Q: What does r2SCAN+rVV10 give for the band of the Hf-N stretch of N bonded to two C and Hf (mixed with the rock of CH3 bonded to N; 2 modes per cell) at the reacting site after the step N-H* + Hf(NMe2)4 → N-Hf(NMe2)3* + HNMe2 on β-Si₃N₄(101̄0) with NH₂ and NH coverages of 4.5 and 4.5 nm⁻² (1.3 nm² cell) (remark: such values missed their lab check in r2SCAN+rVV10; the product may have lower forms; less sure, as it couples to atoms that were held)?
A: The harmonic frequency ω of the band's lowest-frequency mode is 522 cm-1, the position of the band's highest-lying mode in the harmonic approximation is 530 cm-1, the harmonic vibrational frequency for an electric field normal to the surface is 530 cm-1 and the harmonic IR band position for light polarized parallel to the surface is 524 cm-1.

Task: estimate the r2SCAN+rVV10 result for the band of the antisymmetric Si-Cl stretch of Cl bonded to Si (2 modes per cell) at the reacting site after the step O-SiMe3* + SiCl4 → O-SiCl3* + SiMe3Cl (earlier: SiMe3(NMe2) binds at O-H and loses NMe2 as HNMe2) on (101)-oriented alpha-cristobalite SiO₂ with 4.9 Q3 Si-OH surface sites per nm² (1.6 nm² cell) (remark: such values missed their lab check in r2SCAN+rVV10; the product may have lower forms).
Answer: harmonic frequency ω of the band's lowest-frequency mode 606 cm-1 and position of the band's highest-lying mode in the harmonic approximation 614 cm-1

Task: estimate the r2SCAN+rVV10 result for the band of the antisymmetric deformation of CH3 bonded to N (the lower in wavenumber of 2 such; 2 modes per cell) at the reacting site after the step SiMe3(NMe2) → SiMe3* + NMe2* on bare Mo(110) (1.1 nm² cell) (remark: such values missed their lab check in r2SCAN+rVV10; the product may have lower forms).
Answer: harmonic frequency ω of the band's lowest-frequency mode 1374 cm-1 and position of the band's highest-lying mode in the harmonic approximation 1392 cm-1

Q: What does r2SCAN+rVV10 give for the band of the rock of GeH3 bonded to Ge (2 modes per cell) at the reacting site after the step Ge2H6(g) → Ge2H5* + H* (at the two atoms of one dimer (bare Ge and bare Ge)) on otherwise H-covered Si(001)-2×1 (2.4 nm² cell) (remark: the product may have lower forms)?
A: The harmonic frequency ω of the band's lowest-frequency mode is 448 cm-1, the position of the band's highest-lying mode in the harmonic approximation is 471 cm-1, the harmonic vibrational frequency for an electric field normal to the surface is 471 cm-1 and the harmonic IR band position for light polarized parallel to the surface is 453 cm-1.

Q: What does r2SCAN+rVV10 give for the band of the umbrella of CH3 bonded to C (2 modes per cell) at the reacting site before the step ZnEt* → Zn* + Et* (earlier: ZnEt2 dissociates at its bond to Et) on bare Ru(0001) surface (1.0 nm² cell) (remark: such values missed their lab check in r2SCAN+rVV10)?
A: The harmonic frequency ω of the band's lowest-frequency mode is 1373 cm-1 and the position of the band's highest-lying mode in the harmonic approximation is 1392 cm-1.

Q: What does r2SCAN+rVV10 give for the band of the symmetric C-H stretch of CH3 bonded to N (2 modes per cell) at the reacting site before the step O-H* + O-SiMe2(NMe2)* → (O)2SiMe2* + HNMe2 (earlier: SiMe2(NMe2)2 binds at O-H and loses NMe2 as HNMe2) on a-InGaZnO₄ surface at a coverage of 6.9 OH/nm² (1.2 nm² cell) (remark: such values missed their lab check in r2SCAN+rVV10; one small patch, and a learned potential made the glass)?
A: The harmonic frequency ω of the band's lowest-frequency mode is 2962 cm-1 and the position of the band's highest-lying mode in the harmonic approximation is 2970 cm-1.

Task: estimate the r2SCAN+rVV10 result for the band of the antisymmetric N-H stretch of weakly hydrogen-bonded NH2 bonded to Al (2 modes per cell) at the reacting site before the step N-H* + N-Hf(NH2)3* → (N)2Hf(NH2)2* + NH3 (earlier: HfCl4 binds at N-H and loses Cl as HCl, then NH3 replaces the grafted group's Cl with NH2, releasing HCl (three times)) on AlN(101̄0) surface with each top-layer Al capped by one NH₂ and each top-layer N by one H (0.9 nm² cell).
Answer: harmonic frequency ω of the band's lowest-frequency mode 3556 cm-1 and position of the band's highest-lying mode in the harmonic approximation 3576 cm-1